Calculated properties

- a single Mn adatom on Cu(110) under 3% of biaxial tension: transition-state theory on PBEsol with r2SCAN+rVV10's prefactor (remark: not checked against measurements; the adatom is metastable, as it's lower once it enters or rearranges the surface; the prefactor is assumed, and may be tenfold off) rate per path of exchange with a surface atom (25 °C) 1.4e+08 s⁻¹, rate per path of exchange with a surface atom (100 °C) 9.3e+08 s⁻¹, rate per path of exchange with a surface atom (250 °C) 8.1e+09 s⁻¹, rate per path of exchange with a surface atom (400 °C) 2.7e+10 s⁻¹